Calculated properties

1. Cu2CsCl3 (Cmcm), cell parameters taken from CsCu2Br3: PBE average nearest-neighbor distance 2.552 Å, avg. 1NN shell distance (Cl site) 2.428 Å
2. ReVHf (Imma), strained +4.5% in shear between [001] and [100]: PBEsol average nearest-neighbor distance 2.689 Å, shortest center-to-vertex distance in the V coordination polyhedron 2.539 Å, longest V bond length in the first coordination shell 2.621 Å
3. SnCd3S4 (Pm), on the lattice of SnGe3S4: rev-vdW-DF2 average nearest-neighbor distance 2.653 Å, ⟨d⟩ from the Cd site to its 3 NNs 2.705 Å
4. PbGe (F-43m), cell parameters taken from SnGe: PBE average nearest-neighbor distance 2.691 Å, ⟨d⟩ from the Pb site to its 4 NNs 2.691 Å
5. Ga3In3NAs5 (Pm), uniaxially strained by +1.6% along [001], zero transverse strain: PBEsol average nearest-neighbor distance 2.343 Å, shortest center-to-vertex distance in the N coordination polyhedron 1.970 Å, longest N bond length in the first coordination shell 2.314 Å
6. ZnCdO2 (P3m1), under biaxial strain of +2.4% in the (0001) plane, other dimensions fixed: PBEsol average nearest-neighbor distance 2.043 Å, shortest center-to-vertex distance in the Zn coordination polyhedron 1.961 Å, longest Zn bond length in the first coordination shell 2.072 Å
7. ReSSe, 2D form: PBEsol average nearest-neighbor distance 2.419 Å, thickness between the outermost atoms 3.385 Å, lattice parameter a 3.058 Å, unit cell dimension b 5.798 Å, ⟨d⟩ from the Re site to its 6 NNs 2.460 Å
8. VTe2 (vanadium(IV) telluride), 2D form: PBEsol average nearest-neighbor distance 2.666 Å, thickness between the outermost atoms 3.485 Å, lattice parameter a 3.495 Å, ⟨d⟩ from the Te site to its 3 NNs 2.666 Å
9. InBr (indium monobromide), 2D form: PBE average nearest-neighbor distance 3.023 Å, thickness between the outermost atoms 3.420 Å, lattice parameter a 4.657 Å, ⟨d⟩ from the Br site to its 5 NNs 3.258 Å
10. Tl2SbBi (P-4m2), cell parameters taken from In2SbBi: LDA average nearest-neighbor distance 2.820 Å, ⟨d⟩ from the Tl site to its 4 NNs 2.834 Å
11. ScAsSe2Te, 2D form: PBE average nearest-neighbor distance 2.706 Å, thickness between the outermost atoms 6.589 Å, lattice parameter a 3.956 Å, ⟨d⟩ from the Sc site to its 3 NNs 2.619 Å
12. GaCu3 (Pm-3m), cell parameters taken from Ni3Ga: PBEsol average nearest-neighbor distance 2.496 Å, ⟨d⟩ from the Cu site to its 12 NNs 2.496 Å
13. W3Ni (Fm-3m), cell parameters taken from TaW3: LDA average nearest-neighbor distance 2.733 Å, ⟨d⟩ from the Ni site to its 8 NNs 2.733 Å
14. CuNiCo3 (R3m), uniaxially strained by +1.6% along [0001], zero transverse strain: PBEsol average nearest-neighbor distance 2.442 Å, shortest center-to-vertex distance in the Cu coordination polyhedron 2.453 Å, longest Cu bond length in the first coordination shell 2.563 Å
15. SnO (tin(II) oxide), 2D form, biaxial strain ε∥ = +2.4%: r2SCAN average nearest-neighbor distance 2.244 Å, thickness between the outermost atoms 2.284 Å, shortest center-to-vertex distance in the O coordination polyhedron 2.244 Å, longest O bond length in the first coordination shell 2.244 Å
16. NiZrSi4 (R-3m), cell parameters taken from TiNiSi4: PBE average nearest-neighbor distance 2.331 Å, ⟨d⟩ from the Zr site to its 8 NNs 2.701 Å
17. zincblende carborundum, under biaxial strain of +1% in the (001) plane, other dimensions fixed: PBEsol average nearest-neighbor distance 1.900 Å, shortest center-to-vertex distance in the Si coordination polyhedron 1.900 Å, longest Si bond length in the first coordination shell 1.900 Å
18. Ti3HfSi4 (Pmmm), under biaxial strain of +4.5% in the (010) plane, other dimensions fixed: PBE average nearest-neighbor distance 2.759 Å, shortest center-to-vertex distance in the Ti coordination polyhedron 2.732 Å, longest Ti bond length in the first coordination shell 3.002 Å
19. Al4Te2SeS (P3m1), uniaxially strained by +2% along [1-100], zero transverse strain: PBE+D3(BJ) average nearest-neighbor distance 2.524 Å, shortest center-to-vertex distance in the Se coordination polyhedron 2.496 Å, longest Se bond length in the first coordination shell 2.510 Å
20. MnNi2In (Fm-3m), on the lattice of MnCu2In: PBE average nearest-neighbor distance 2.688 Å, ⟨d⟩ from the Ni site to its 8 NNs 2.688 Å
21. Sn4C3Ge (P3m1), under biaxial strain of -3.6% in the (11-20) plane, other dimensions fixed: rev-vdW-DF2 average nearest-neighbor distance 2.206 Å, shortest center-to-vertex distance in the C coordination polyhedron 2.157 Å, longest C bond length in the first coordination shell 2.209 Å
22. Ta2O5 (ditantalum pentoxide) (Pmm2), under biaxial strain of +2% in the (001) plane, other dimensions fixed: PBE average nearest-neighbor distance 1.966 Å, shortest center-to-vertex distance in the Ta coordination polyhedron 1.931 Å, longest Ta bond length in the first coordination shell 2.600 Å
23. GaB2N2P (Amm2), cell parameters taken from AlB2N2P: r²SCAN+rVV10 average nearest-neighbor distance 1.571 Å, avg. 1NN shell distance (Ga site) 1.804 Å
24. zinc-blende GaSb (F-43m): PBEsol average nearest-neighbor distance 2.648 Å, lattice parameter a 6.115 Å, ⟨d⟩ from the Sb site to its 4 NNs 2.648 Å [experiment: a = 6.096 Å (zincblende, 298 K)]